transition-state theory on ωB97M-V//r²SCAN+rVV10 run on amorphous SiO2 surface with an OH density of 4.1 nm⁻², bis(tert-butylimido)bis(dimethylamido)molybdenum adsorbed on a full inhibitor layer of (dimethylamino)trimethylsilane (bound by SiMe3(NMe2) + H* → SiC3H9* + C2H7N; 2.8 per nm²), less one molecule per cell,, surface cell area 1.45 nm², p = 10 Pa (remark: not checked against measurements; one patch of a glass that a learned potential made; the slab has a lower form; with estimated vibrations) finished: log10 of the equilibrium fractional coverage by the intact molecule, ignoring reactions (250 °C) = -8.4
B3LYP-D4/C-PCM run on the second intermediate in the aqueous cleavage of the Si-O bond of Si(OH)3-OGe(OH)3 (a cluster model of SiGe's oxide) by HF, 3 further explicit waters, etchant at 1 mol/L, associative path; at this point: adduct finished: Si-O distance (bond to the leaving group) = 1.903 Å, Si-F distance (new bond) = 1.686 Å, angle between the new bond and the bond to the leaving group = 178 degrees
DFT (r2SCAN) run on monoclinic hafnium oxide in No. 14, Zr–vacancy pair moving on the Hf sublattice, path: the lowest for long-range travel along one line, charge -4 (remark: a rival form or path lies close; not checked against measurements) finished: lowest principal value of the saddle's elastic dipole less the ground state's orientation average (positive if it expands the crystal) = -17.5 eV, middle principal value of the saddle's elastic dipole less the ground state's orientation average (positive if it expands the crystal) = 0.9 eV, highest principal value of the saddle's elastic dipole less the ground state's orientation average (positive if it expands the crystal) = 5.4 eV
HSE06 on r²SCAN geometries run on F-43m GaAs containing 8.1×10²⁰ cm⁻³ of Be_Ga defects (3.7% of Ga sites), without spin-orbit coupling, periodic arrangement of neutral dopant atoms, undoped bulk r2SCAN cell dimensions (remark: this method missed its lab check) finished: theoretical change in the band gap on doping (between the host-like band edges) = -0.009 eV
ωB97X-D3(BJ) run on gaseous NiH(OH)Cl2 (remark: spin-contaminated; a species has a lower, rearranged form) finished: dipole moment = 2.04 D
PBEsol (partly with r²SCAN force constants) + T-matrix and Boltzmann transport run on 3C-SiC in F-43m, Sn on Si's site, neutral, 1e20 defects/cm³ (remark: the same calculation in r2SCAN missed its lab check; may not be converged in the phonon mesh; from a small supercell, whose images affect the defect strongly) finished: reduction of the lattice thermal conductivity at 300 K = 60 %, added thermal resistivity at 300 K = 3.1 m K/kW
rev-vdW-DF2//r²SCAN+rVV10 run on hydroxylated (0001) surface of α-Al2O3 with a bridging OH density of 15.3 nm⁻², reaction O-H* + Hf(MeCp)2Me(OMe) → O-Hf(MeCp)2(OMe)* + CH4 (first ligand exchange), in-plane supercell area 1.37 nm² (remark: not checked against measurements) finished: adsorption energy before reaction (negative if bound) = -0.84 eV, reaction energy (from the separated reactants to the separated products) = -1.09 eV, reaction energy (from the separated reactants to the separated products, at the best site found) = -1.75 eV, reaction energy (from the separated reactants to the adsorbed products, before desorption) = -1.31 eV, desorption energy of the gaseous product = 0.22 eV
DFT (PBEsol) run on wurtzite AlN co-doped with Mg (8.33% of cation sites) and Zr (8.33% of cation sites), film orientation (0001), +2% biaxial strain, Al40Mg4Zr4N48 simulation cell, one quasi-random structure (remark: not checked against measurements) finished: longitudinal sound speed along c at open circuit = 9.04 km/s
RPBE + Boltzmann transport with electron-phonon scattering run on hcp hafnium in No. 194 finished: phonon-limited resistivity at 295 K (along a) = 29.1 μΩ cm, phonon-limited resistivity at 295 K (along c) = 28.2 μΩ cm, phonon-limited resistivity at 295 K (from the conductivity's mean over directions) = 28.8 μΩ cm, electron mean free path at 295 K, as ρλ over the phonon-limited resistivity = 4.93 nm
DFT (r2SCAN) run on nickel monoaluminide in No. 221, tensile loading in the [100] direction, uniaxial stress state (remark: not checked against measurements; in r2SCAN an instability sets in before the peak) finished: engineering tensile strain at the peak stress = 60 %
r²SCAN + T-matrix and Boltzmann transport run on bixbyite indium oxide, vacancy on the O sublattice, neutral, defect concentration 1 × 10²⁰ cm⁻³ (remark: this method missed its lab check; a lower structure may have been missed; this charge state may not be the stable one) finished: reduction of the lattice thermal conductivity at 300 K = 28 %, added thermal resistivity at 300 K = 29 m K/kW
r²SCAN-D4//ωB97X-D3(BJ) run on gas-phase ion-pair formation e⁻ + InMe3(thf) → InMe2(thf)⁺ + CH3⁻ + e⁻, thf: tetrahydrofuran (remark: not checked against measurements) finished: thermochemical threshold energy at 0 K = 7.55 eV
DFT (r2SCAN) run on alpha-titanium, substitutional Zr dopant (remark: the same calculation in PBEsol missed its lab check) finished: lowest principal value of the elastic dipole (positive if it expands the crystal) = 4.3 eV, middle principal value of the elastic dipole (positive if it expands the crystal) = 4.6 eV, highest principal value of the elastic dipole (positive if it expands the crystal) = 4.6 eV
rev-vdW-DF2//r²SCAN+rVV10 run on bare TiN(100) slab, reaction [C6H4N3]* + MoCl5 → Cl* + [C6H4N3]MoCl4* at a full inhibitor layer of benzotriazole (bound by benzotriazole → C6H4N3* + ½ H2; 5.0 per nm²), in-plane cell area 1.78 nm² (remark: not checked against measurements; a structure isn't fully relaxed; from a constrained structure, not a true saddle; its electronic state is in doubt; the adsorbed precursor is ionized, so this holds only at about one per cell) finished: activation barrier (from the adsorbed state) = 6.58 eV
DFT (r2SCAN) run on F-43m InAs with [Cd_In] = 1.1×10²¹ cm⁻³ (6.25% of In sites), neutral dopants in a periodic supercell, lattice constants fixed at the undoped r2SCAN+rVV10 values, without SOC (remark: not checked against measurements) finished: Fermi level below the valence band edge (undoped host with as many holes in rigid bands) = 0.282 eV, density of states at the Fermi level (undoped host with as many holes in rigid bands) = 6.3e+21 per eV per cm³
r²SCAN + T-matrix and Boltzmann transport run on wurtzite AlN in P63mc, Se on N's site, charge -1, no free-carrier scattering, 1e20 defects/cm³ (remark: this method missed its lab check on dopants that give free carriers; the defect's scattering is probably a little low) finished: mean phonon-defect scattering rate (2 THz) = 1.7 ns⁻¹, mean phonon-defect scattering rate (3 THz) = 16 ns⁻¹, mean phonon-defect scattering rate (4 THz) = 200 ns⁻¹, mean phonon-defect scattering rate (6 THz) = 150 ns⁻¹, mean phonon-defect scattering rate (8 THz) = 180 ns⁻¹, mean phonon-defect scattering rate (12 THz) = 190 ns⁻¹
ωB97M-V//ωB97X-D3(BJ) run on the gas-phase dissociative electron attachment e⁻ + GeFBr2 → GeBr2 + F⁻ (remark: not checked against measurements) finished: thermochemical threshold energy at 0 K = -0.10 eV
scalar-relativistic MP2 run on isolated Xe⁰–La⁰ atom pair, zero of energy at infinitely separated atoms, lowest electronic state obtained (remark: not checked against measurements) finished: interaction energy (1.8 Å apart) = 25.14 eV, interaction energy (2 Å apart) = 12.94 eV, interaction energy (2.2 Å apart) = 6.751 eV, interaction energy (2.4 Å apart) = 3.519 eV, interaction energy (2.6 Å apart) = 1.746 eV, interaction energy (2.8 Å apart) = 0.857 eV
PBEsol + Boltzmann transport with a constant relaxation time run on Nb4CuSi in No. 124, structure optimized with r2SCAN (remark: the same calculation in r2SCAN missed its lab check on Hall coefficients for a constant mean free path; the mean Hall coefficient's sign depends on the scattering that is assumed; so anisotropic that a polycrystal's value can lie far from the mean) finished: ordinary weak-field Hall coefficient at 295 K (negative if electron-like) (field along a) = -2.30 ×10⁻¹⁰ m³/C, ordinary weak-field Hall coefficient at 295 K (negative if electron-like) (field along c) = 0.941 ×10⁻¹⁰ m³/C, ordinary weak-field Hall coefficient at 295 K (negative if electron-like) (averaged over directions) = -1.22 ×10⁻¹⁰ m³/C
ωB97M-V/C-PCM//B3LYP-D4 run on Si-O bond breaking by HF2⁻(aq) in SiO2 modeled as a SiF3-OSi(OH)3 cluster, 3 additional explicit water molecules, 1 M etchant, associative mechanism (remark: this method missed its lab check; the change with temperature is unreliable) finished: log10 of the Eyring rate per bond in s⁻¹ (80 °C, 1 mol/L of etchant) = 9.2
DFT (r2SCAN) run on Ti2Ni2In in P42/mnm, r2SCAN structure finished: product ρλ of resistivity and mean free path (constant mean free path, along a) = 27.0 ×10⁻¹⁶ Ω m², product ρλ of resistivity and mean free path (constant mean free path, along c) = 8.90 ×10⁻¹⁶ Ω m², product ρλ of resistivity and mean free path (constant mean free path, from the conductivity's mean over directions) = 16.1 ×10⁻¹⁶ Ω m²
r²SCAN-D4//ωB97X-D3(BJ) run on dissociation of gaseous ZrF2(OH) into ZrF2 and OH (remark: not checked against measurements; a ground state's spin is unsure) finished: bond dissociation energy at 0 K = 5.62 eV
r²SCAN+rVV10//rev-vdW-DF2 run on the reaction Ru(acac)3* → Ru(CH3C(O)CHC(CH2)O)(acac)2* + H* on Ru(0001) precovered with 5.0 O per nm², 1.59 nm² cell, acac: acetylacetonate (remark: the same calculation in rev-vdW-DF2 missed its lab check on clean surfaces' barriers; any barrier to entering the layer is left out) finished: energy of the transition state relative to the gas-phase reactant = -3.26 eV
PBEsol on rescaled r²SCAN geometries run on cobalt monosilicide in No. 198, interstitial O atom, in 1 bar H2O + 1 bar H2, provided no compound precipitates (remark: not checked against measurements) finished: log10 of the solubility in O atoms per host atom (100 °C) = -51.6, log10 of the solubility in O atoms per host atom (400 °C) = -29.6, log10 of the solubility in O atoms per host atom (800 °C) = -19.3